CS14 (space group No. 166), under 2 GPa
functional: HSE06+D3
calculated E_g^dir: 3.488 eV

HfZnO3 (space group No. 148), cell parameters taken from ZnTiO3
functional: DFT-LDA
calculated E_g^dir: 4.253 eV

Cd3MgS2Se2 (space group Cmmm), -0.5% uniaxial strain along [010]
functional: HSE06 hybrid DFT
calculated E_g^dir: 0.633 eV

CuNaSe (space group No. 67), (001)-plane biaxial strain: +2%
functional: WC
calculated E_g^dir: 2.088 eV

NbTlF8 (space group No. 38)
functional: rSCAN
calculated E_g^dir: 2.861 eV

stannite-type HgCu2GeS4, (100)-plane biaxial strain: -2%
functional: DFT-LDA
remark: doubtful: the gap is so narrow that the bands may be crossed or inverted
calculated E_g^dir: 0.019 eV
experiment: unstrained HgCu2GeS4 (high-temperature orthorhombic, Pmn21): band gap 1.6 eV

LiNaGeTeO6 (space group No. 146), +2% (0001) biaxial strain, out-of-plane dimension fixed
functional: GW (G0W0 from r²SCAN)
calculated E_g^dir: 6.029 eV

Ca4TeSF4 (space group No. 65)
functional: HSE06 hybrid DFT
calculated E_g^dir: 3.618 eV
median ħω of optical transitions: 6.816 eV

C3H5AuIN (space group P21/m)
functional: vdW-DF3-opt2
calculated E_g^dir: 3.276 eV

CO2 (space group No. 60)
functional: TASK
calculated E_g^dir: 9.633 eV

SnHfPb2O6 (space group No. 123)
functional: GW (G0W0 from r²SCAN)
calculated E_g^dir: 3.187 eV

Sr2B2O5 (space group Immm)
functional: HSE06 hybrid DFT
calculated E_g^dir: 4.853 eV

GaNaSbH (space group No. 186)
functional: WC
calculated E_g^dir: 0.893 eV

Mg7S5Se2 (space group R-3m)
functional: HSE06 hybrid DFT
calculated E_g^dir: 3.844 eV

PtSnTiTe6 (space group No. 8)
functional: HSE06 hybrid DFT
calculated E_g^dir: 0.728 eV

Ag2BrI (space group No. 123)
functional: r²SCAN0
calculated E_g^dir: 4.547 eV